BeZn4Te5 (I-4)
functional: v2-sregTM
theoretical direct gap E_g,dir: 2.169 eV

PbSn4ZnSe6 (P2/m)
functional: PET-OMat-S (machine-learned potential)
volume per atom: 27.1 Å³/atom

WIr2Co (I4/mmm)
functional: DFT (r2SCAN)
density of electronic states g(E) within roughly 0.2 eV on either side of the Fermi level: 0.443 states/eV per atom
average electron speed at the Fermi level: 5.457 10⁵ m/s
spin polarization around the Fermi energy: -4.15 %
maximum spin magnetic moment on a single atom: 1.767 Bohr magnetons
energy relative to the Cmcm phase: -32.02 meV/atom

niobium pentafluoride (P4/n), at 4.5 GPa
functional: HSE06+D3
unit-cell parameter a: 5.947 angstrom
length of lattice vector c: 4.123 angstrom
ρ: 4.280 g cm⁻³
average distance from each atom to its closest neighbor: 1.853 angstrom
min. F–1NN distance: 1.848 angstrom
longest F–X distance (X = first-shell neighbor): 1.878 angstrom
experimental value: NbF5 (monoclinic, C2/m) at ambient pressure: density = 3.54 g/cm³ (single crystal)

Li2Ge4O9 (Pca2_1)
functional: hybrid DFT (HSE06)
theoretical bandgap energy: 4.91 eV

InAl4P4Sb (R3m)
functional: LAK
theoretical bandgap energy: 0.87 eV

indium monotelluride-II, uniaxially strained by +2.4% along [111]
functional: DFT-PBEsol
density of electronic states g(E) within roughly 0.2 eV on either side of the Fermi level: 0.459 states/eV per atom
average electron speed at the Fermi level: 10.10 10⁵ m/s
E_strain: 2.001 meV/atom
tension-positive uniaxial stress: 1.016 GPa

Al3Sc2In2N7 (I4/mmm)
functional: PET-OMat-S (machine-learned potential)
volume per atom: 10.8 Å³/atom

H2Pb2O3 (P-3m1)
functional: r²SCAN+rVV10
volume per atom: 14.4 Å³/atom

Fe2CoAlC (P4/mmm), at 6 GPa
functional: rev-vdW-DF2+SOC
density of electronic states g(E) within roughly 0.2 eV on either side of the Fermi level: 0.947 states/eV per atom
maximum spin magnetic moment on a single atom: 0.326 Bohr magnetons
max. abs. orbital moment on a single atom: 0.005 Bohr magnetons

YScZr6Cu4 (I4mm)
functional: DFT-PBEsol
density of electronic states g(E) within roughly 0.4 eV on either side of the Fermi level: 0.874 states/eV per atom

Mg6Si2NF (Fm-3m), -1.6% (111) biaxial strain
functional: B3LYP
E_strain: 4.058 meV/atom
average in-plane stress (tensile positive): -2.548 GPa

Ge4SeTe3 (Cm)
functional: DFT (r2SCAN)
remark: doubtful
electron band mass: 0.16 m₀

NaIBr6 (P-1)
functional: DFT (r2SCAN)
remark: doubtful
directionally averaged hole effective mass (harmonic mean): 0.708 m₀

MgSn2Se3 (C2/m), Imm2 configuration
functional: DFT-PBEsol
volume per atom: 24.7 Å³/atom

HgZnSeTe (R3m)
functional: DFT-PBEsol
formation enthalpy: -0.33 eV atom⁻¹

In7NAs6 (R3m)
functional: GAM
remark: doubtful: it includes the strain energy of another functional's geometry
formation enthalpy: 0.08 eV atom⁻¹

Cu2STe (R3m)
functional: hybrid DFT (HSE06)
density of electronic states g(E) within roughly 0.4 eV on either side of the Fermi level: 0.553 states/eV per atom

Sr2SnMg2Se5 (I4mm)
functional: DFT-PBEsol
remark: doubtful
electron band mass: 0.16 m₀

ZrCr6Ge6 (P6/mmm), -2.25% [0001] uniaxial strain, lateral dimensions fixed
functional: DFT (r2SCAN)
average distance from each atom to its closest neighbor: 2.502 angstrom
min. Zr–1NN distance: 2.773 angstrom
longest Zr–X distance (X = first-shell neighbor): 3.208 angstrom

Au5Zn4Ge (P4/mmm), at 8 GPa
functional: hybrid DFT (HSE06)
volume per atom: 15.4 Å³/atom

Cd4HgSe5 (I-4)
functional: Stillinger-Weber (force field)
volume per atom: 27.8 Å³/atom

cesium tantalate (Pm-3m)
functional: r²SCAN0
theoretical bandgap energy: 4.06 eV

Zr2TiCo3Cu6 (Cmmm)
functional: EAM (force field)
remark: doubtful: it relaxed to a cell whose proportions differ from the given one's by over 8%
transverse elastic wave velocity in the polycrystal: 1.704 km/s
Debye temperature derived from elastic moduli: 242.8 K